Task: estimate the RPBE//rev-vdW-DF2 result for atomic Cl adsorbed on N-terminated ε-TaN(10-11) (remark: the same calculation in rev-vdW-DF2 missed its lab check on binding energies).
Answer: harmonic Gibbs free energy of adsorption at 10 Pa and 200 °C -3.27 eV, harmonic Gibbs free energy of adsorption at 10 Pa and 300 °C -3.06 eV and harmonic Gibbs free energy of adsorption at 10 Pa and 400 °C -2.86 eV

Q: What does RPBE//rev-vdW-DF2 give for CH3NC(CH3)NCH2 adsorbed on Co(0001) (remark: the same calculation in rev-vdW-DF2 missed its lab check on binding energies)?
A: The harmonic Gibbs free energy of adsorption at 10 Pa and 200 °C is 0.56 eV, the harmonic Gibbs free energy of adsorption at 10 Pa and 300 °C is 0.85 eV and the harmonic Gibbs free energy of adsorption at 10 Pa and 400 °C is 1.14 eV.

Task: estimate the r²SCAN+rVV10//rev-vdW-DF2 result for cyclic surface species [CH(SiI3)CHCHCHCH] on the Si termination of TaSi2(10-12) (remark: the same calculation in rev-vdW-DF2 missed its lab check on binding energies).
Answer: harmonic Gibbs free energy of adsorption at 10 Pa and 200 °C -0.06 eV, harmonic Gibbs free energy of adsorption at 10 Pa and 300 °C 0.28 eV and harmonic Gibbs free energy of adsorption at 10 Pa and 400 °C 0.60 eV

Q: What does rev-vdW-DF2 give for CO adsorbed on Mo(110) (remark: this method missed its lab check on binding energies)?
A: The harmonic Gibbs free energy of adsorption at 10 Pa and 200 °C is -0.83 eV, the harmonic Gibbs free energy of adsorption at 10 Pa and 300 °C is -0.60 eV and the harmonic Gibbs free energy of adsorption at 10 Pa and 400 °C is -0.37 eV.

Q: What does r²SCAN+rVV10//rev-vdW-DF2 give for SiCl2/NiSi2(111) (Si-terminated) (remark: the same calculation in rev-vdW-DF2 missed its lab check on binding energies)?
A: The harmonic Gibbs free energy of adsorption at 10 Pa and 200 °C is -0.73 eV, the harmonic Gibbs free energy of adsorption at 10 Pa and 300 °C is -0.47 eV and the harmonic Gibbs free energy of adsorption at 10 Pa and 400 °C is -0.22 eV.

Task: estimate the optB88-vdW//rev-vdW-DF2 result for CH3 adsorbed on Al-terminated Al3Ti(110) (remark: the same calculation in rev-vdW-DF2 missed its lab check on binding energies).
Answer: harmonic Gibbs free energy of adsorption at 10 Pa and 200 °C -0.82 eV, harmonic Gibbs free energy of adsorption at 10 Pa and 300 °C -0.60 eV and harmonic Gibbs free energy of adsorption at 10 Pa and 400 °C -0.39 eV

Task: estimate the rev-vdW-DF2 result for SiF2 adsorbed on the Si-terminated (112) surface of tetragonal MoSi2 (remark: this method missed its lab check on binding energies).
Answer: harmonic Gibbs free energy of adsorption at 10 Pa and 200 °C -0.47 eV, harmonic Gibbs free energy of adsorption at 10 Pa and 300 °C -0.21 eV and harmonic Gibbs free energy of adsorption at 10 Pa and 400 °C 0.04 eV

Task: estimate the r²SCAN+rVV10//rev-vdW-DF2 result for Ru(cod)(CO)3 adsorbed on Ru(0001) (cod: 1,5-cyclooctadiene) (remark: the same calculation in rev-vdW-DF2 missed its lab check on binding energies; a ligand is bound by another atom than usual).
Answer: harmonic Gibbs free energy of adsorption at 10 Pa and 200 °C -3.20 eV, harmonic Gibbs free energy of adsorption at 10 Pa and 300 °C -2.86 eV and harmonic Gibbs free energy of adsorption at 10 Pa and 400 °C -2.52 eV